Crystal; Space group; Case; Method; Remark; Result
InAs (F-43m) with Hg on 1.56% of the In sites (2.8×10²⁰ cm⁻³); -; periodic array of neutral dopants, at the undoped r2SCAN+rVV10 lattice, no spin-orbit coupling; LAK on r2SCAN geometries; not checked against measurements; M_rms·V_cell for dopant scattering of holes (q = 0.45 Å⁻¹, states 0.17 eV from E_v) 71 eV Å³
reaction Rh(MeCp)(chd)* → Rh(cyclo[CH2CHCHCHCHCH])(MeCp)* + H* on Rh(111) precovered with 10.2 H per nm²; -; 1.57 nm² cell, chd: 1,3-cyclohexadiene; RPBE//rev-vdW-DF2; the reactant is unbound in this method, so this means little; activation barrier relative to the adsorbed reactant 0.79 eV
(110) surface of tungsten, initially bare, with 3.5 hydrogen atoms added per square nanometer; -; recoil ejection of W from the surface, kick along the outward normal to W, 10 W-W and 1 W-H bonds to the surface, 1.06 Å below the highest atom, 0.85 nm² cell at 0 K, one trajectory at 11.21 eV recoil; r2SCAN molecular dynamics; -; "local magnetic moment in the atomic spheres of the W at 162.07 fs 4.37 μB; local magnetic moment in the atomic spheres of the W at 209.6 fs 4.49 μB; local magnetic moment in the atomic spheres of the W at 264.87 fs 4.53 μB"
magnesium zinc selenide MgZn3Se4; #215; interstitial platinum atom (Pt_i), alloy with an ordered atomic arrangement; G0W0 from r2SCAN + r2SCAN relaxation energies; "a lower state may be missing; spin-orbit coupling matters here, and is left out; less sure for a partly filled d or f shell; the host's gap may be too narrow; not converged with the cell's size; not checked against measurements"; "E(2+/+) - E_VBM 0.54 eV; E(+/0) - E_VBM 0.90 eV"
alpha-Ga2O3; R-3c; Ca on Ga's site; r2SCAN meta-GGA; -; "QTAIM charge of the Ca atom with the defect in the +1 charge state 1.55 e; QTAIM charge of the Ca atom with the defect in the -1 charge state 1.54 e"
adsorbate-free Ir(111); -; band of the symmetric C-H stretch of CH2 bonded to C and Ir (one mode per cell) at the reacting site after the step Ru(EtCp)2 → C14H17Ru* + H* (Ru(EtCp)2 dissociates at a C-H bond of an ethyl's CH3), in-plane cell area of 1.0 nm²; r2SCAN+rVV10; "not checked against measurements; the product may have lower forms"; infrared intensity per cell for polarization perpendicular to the surface 0.1 km/mol
AlN (space group P63mc) doped with 1.3×10²¹ cm⁻³ Te (2.78% of the N sublattice); -; neutral dopant array, unrelaxed cell (undoped r2SCAN lattice), site symmetry m, SOC off; TASK on r2SCAN geometries; "not checked against measurements; the valence band edge is ill-defined"; "theoretical average energy of the spin-minority Te p gap state, referenced to the valence-band maximum 0.60 eV; theoretical lower edge of the minority-spin Te p in-gap level relative to the valence band maximum 0.36 eV; theoretical upper band edge of the in-gap Te p level (minority spin) above the VB edge 1.07 eV; percent occupancy of the minority-spin Te p level in the forbidden gap 100 %; Te site projection of the spin-minority Te p-derived gap state 41 %"
elemental silicon; -; gallium-gold pair (GaSi–AuSi), charge 0, spin 1, about C3v symmetry, nucleus: Si with 4 Si at 2.34 to 2.36 Å, 3.91 Å from the atom with the most spin, mean of 6 alike; DD-PBE0 on HSE06 geometries; "the ground state is unsure; the isotropic part lacks core polarization"; "²⁹Si a_iso -3.83 MHz; anisotropic part b of the silicon-29 hyperfine interaction (where A∥ = a + 2b) -1.90 MHz"
titanium; #194; helium interstitial migration, at the highest-energy saddle point for 3D diffusion, He coordinated by 4 Ti; r2SCAN meta-GGA; -; "lower vibrational energy ħω of He perpendicular to the migration path (host atoms fixed) 48 meV; higher vibrational energy ħω of He perpendicular to the migration path (host atoms fixed) 49 meV"
gaseous SiH3(NH2); -; name: aminosilane; binary-encounter-Bethe (BEB) theory on Hartree-Fock orbitals with an ωB97M-V threshold; this method missed its lab check; σ_max (total electron-impact ionization) 6.85 Å²
bare Ge(100)-p(2×2), buckled-dimer reconstruction; -; "reaction SiH3* → SiH2* + H* (further dissociation; following SiH3(NiPr2) → SiH3* + NiPr2*; the grafted Si is bonded to one Ge of the surface), A = 1.28 nm² per surface cell"; HSE06-D3(BJ)//r2SCAN+rVV10; "not checked against measurements; a state may be no true minimum"; reaction energy, E(products) − E(reactants) 0.36 eV
osmium monosilicide; #221; free-standing (110) slab, 1.25 nm thick,, 6-layer slab at 300 K, current in the [001] direction; PBEsol on rescaled r2SCAN geometries; not checked against measurements; "conductance per unit width in the ballistic limit 10.9 G₀/nm; area-specific ballistic conductance G_bal/A 0.678 ×10¹⁵ S/m²; specific ballistic conductance (G/A) divided by its bulk value 1.53; conductivity relative to bulk at the same constant relaxation time 0.927"